{"formula": "bare monoclinic ZrO₂(-111) slab", "case": "etch step PF3(g) → F (on 1 Zr) + PF2 (on 1 O and 2 Zr) (PF3 breaking its P-F bond), 1.33 nm² surface cell", "xc": "HSE06-D3(BJ)//r²SCAN+rVV10", "remark": "the saddle covers only a later part of the step", "calculated gap of the thin slab with its surface states (at the transition state) [eV]": 5.21}
{"formula": "a-InGaZnO (In:Ga:Zn = 3:1:2)", "case": "O atom (neighbours Ga at 1.83 Å (which has 5 O), In at 2.09 Å (5 O), In at 2.10 Å (5 O); 3.17 Å from the defect) at an O vacancy holding one H (charge +1; as H on metal; the missing O was bonded to 4 In; nearest metals In at 2.0 Å, In at 2.3 Å, In at 2.4 Å, In at 2.4 Å and In at 3.4 Å)", "xc": "r²SCAN ΔSCF", "remark": "not checked against measurements; a learned potential made the glass; the structure isn't a minimum in HSE06; includes a lasting rearrangement of the glass; without the cell's charged background, about 0.2 eV higher per unit of positive charge", "core-level O 1s binding-energy shift (relative to its element's mean in the defect-free film) [eV]": -0.18}
{"formula": "Si-I", "case": "N interstitial (Nᵢ), charge 0, spin 1/2, about Cs symmetry, nucleus: Si with 1 N at 1.78 Å and 4 Si at 2.33 to 2.65 Å, 2.65 Å from the atom with the most spin", "xc": "DD-PBE0 on HSE06 geometries", "net spin on the atom (in its Voronoi cell) [electrons]": 0.026}
{"formula": "Σ19 (32-50)[0001] symmetric tilt grain boundary in hcp Ru", "xc": "RPBE", "remark": "the same calculation in r2SCAN missed its lab check; a lower structure may exist", "grain boundary energy [J/m²]": 1.511}
{"formula": "a-InGaZnO (In:Ga:Zn = 1:1:2)", "case": "O atom (neighbours Ga at 1.85 Å (which has 4 O), Zn at 1.99 Å (4 O), Zn at 2.04 Å (4 O), Zn at 2.22 Å (4 O); 2.37 Å from the defect) at interstitial H (charge -1; as H on metal; nearest metals Zn at 1.7 Å, In at 1.9 Å, Zn at 2.3 Å, Zn at 2.9 Å and Ga at 3.1 Å)", "xc": "LAK on r²SCAN geometries", "remark": "such values missed their lab check; a learned potential made the glass; usually not the lowest form at this charge; includes a lasting rearrangement of the glass", "quadrupole coupling C_Q of ¹⁷O [MHz]": -3.36, "field-gradient asymmetry η": 0.67}
{"formula": "2H-WSe₂", "case": "Ti incorporated on the W sublattice (Ti(W))", "xc": "r²SCAN+rVV10 with HSE06 band edges", "remark": "less sure for a partly filled d or f shell; a lower state may be missing; this method missed its lab check", "transition level above valence band (0/-1) [eV]": 0.35, "transition level below conduction band (0/-1) [eV]": 1.16}
{"formula": "I⁺ elimination from TaCl₂I⁺ in vacuum to yield TaCl₂", "xc": "ωB97M-V//ωB97X-D3(BJ)", "remark": "not checked against measurements; includes a large, rough spin-orbit shift; a ground state's spin is unsure", "dissociation energy at 0 K [eV]": 6.18}
{"formula": "InF₂···SiCl₃F product complex formed by gas-phase abstraction from InF₃ by SiCl₃", "case": "spin-1/2 state", "xc": "r²SCAN-D4//ωB97X-D3(BJ)", "remark": "not checked against measurements", "enthalpy at 298 K relative to the separated reactants [kJ/mol]": -239.6}
{"formula": "amorphous In-Ga-Zn oxide (In:Ga:Zn = 5:1:6)", "case": "O atom (neighbours Ga at 1.88 Å (which has 4 O), Zn at 2.02 Å (4 O), In at 2.15 Å (6 O), Zn at 2.19 Å (5 O)), defect-free, quenched sample 2, 1 eV broadening, energy scale calibrated to ZnO's measured peak", "xc": "LAK with a full core hole on r²SCAN geometries", "remark": "such values missed their lab check; a learned potential made the glass", "onset of the O K-edge absorption (where the cross-section reaches 0.25 Mb) [eV]": 532.30, "centroid of the O K-edge absorption (over 528 to 548 eV) [eV]": 538.34, "peak energy of the O K-edge absorption (1st of 2 peaks) [eV]": 534.8, "peak energy of the O K-edge absorption (2nd of 2 peaks) [eV]": 538.7}
{"formula": "short-circuited SrRuO₃/BaTiO₃/SrRuO₃ (001) capacitor with a tetragonal P4mm film and RuO₂-terminated electrodes", "case": "17 cation planes thick, ending in BaO, cubic perovskite SrRuO3 strained to fit the film, abrupt single-domain model, with Pb in place of all the outermost cations at its top interface, at the bottom electrode", "xc": "r²SCAN+rVV10", "remark": "this method missed its lab check; sensitive to spin; a band edge is near the Fermi level in r2SCAN+rVV10, so carriers may spill into the film; includes any change in the interface's bonding", "change in the electron barrier on polarization switching (pointing away from the electrode minus toward it) [eV]": 0.84, "change in the electron barrier on polarization switching (pointing away from the electrode minus toward it, scaled to a thick film) [eV]": 1.27, "effective screening length [Å]": 0.164}
{"formula": "methylated amorphous SiO2 (a model of SiOCH), with 2.8 Si-CH3 and 1.4 OH per nm²", "case": "trimethylaluminium adsorbed, 1.45 nm² cell", "xc": "transition-state theory on HSE06-D3(BJ)//r²SCAN+rVV10", "remark": "not checked against measurements; one patch of a glass that a learned potential made; the slab may have a lower form", "Arrhenius activation energy of molecular desorption (250 °C) [eV]": 0.92, "log10 of the rate constant of molecular desorption in s⁻¹ (150 °C)": 6.9, "log10 of the rate constant of molecular desorption in s⁻¹ (250 °C)": 9.1, "log10 of the rate constant of molecular desorption in s⁻¹ (350 °C)": 10.5, "log10 of the rate constant of molecular desorption in s⁻¹ (450 °C)": 11.5}
{"formula": "an interstitial O2 molecule in amorphous InGaZnO4 (cooled at 3 K/ps)", "case": "at a site beside a void where it rests at charge 0 as a triplet O2 molecule, with O bonded to no metal, and O bonded to no metal, Fermi level at the conduction band minimum, against O2 gas", "xc": "r2SCAN", "remark": "a learned potential made the glass; not checked against measurements, and a related check on crystals missed; without dispersion; one site in one model", "formation energy (charge 0) [eV]": 0.67}